We ran r2SCAN meta-GGA on PdPtSe2S2 (P-1) (remark: doubtful: it includes the strain energy of another functional's geometry) and found that its ΔE_mix vs. P21/c PdSeS and P21/c PtSeS is -0.798 meV atom⁻¹.